r2SCAN ΔSCF on HSE06 geometries run on GeO2 on Ge(001), Ge atom (bonded to 4 O at 1.71 to 1.85 Å; 2.3 Å from the defect's centre; 3.3 Å into the amorphous GeO2 from the interface) at interstitial H (charge +1; 1.7 Å into the amorphous GeO2 from the interface) in a stack (remark: atoms' shifts narrowly missed their lab check; one small model of the interface; includes this model's interface dipole) finished: ΔEB(Ge 2p) referenced to the mean EB inside the Ge without the defect = 2.93 eV
HSE06 ΔSCF on r2SCAN geometries run on germanium, H_i-Sb_Ge, at the measured lattice, charge 0, atom: Ge with 1 H at 1.60 Å, 3 Ge at 2.42 Å and 1 Sb at 3.03 Å, 1.6 Å from the defect (remark: such values missed their lab check; one k-point can split like atoms by about 0.3 eV) finished: Ge 2p binding energy shift with respect to the pristine bulk = -0.23 eV
PBEsol ΔSCF on HSE06 geometries run on heteroepitaxial Si0.5Ge0.5 on Si(001) constrained to the substrate's in-plane lattice constant, Ge atom (bonded to 2 Si at 2.40 to 2.41 Å and 1 Ge at 2.58 Å; 2.1 Å from the defect's centre; 2.2 Å into the Si0.5Ge0.5 from the interface) at a Ge vacancy (charge 0; 0.7 Å into the Si0.5Ge0.5 from the interface) in a stack (remark: atoms' shifts narrowly missed their lab check; one small model of the interface; includes a wider rearrangement of the stack; atoms move off their sites) finished: Ge 2p CLS vs. the mean BE in the defect-free Si0.5Ge0.5 interior = -0.21 eV, initial-state component of the Ge 2p binding-energy shift, referenced to the average peak position inside the pristine Si0.5Ge0.5 = 0.06 eV, screening part of ΔBE(Ge 2p) vs. avg. BE inside defect-free Si0.5Ge0.5 = -0.27 eV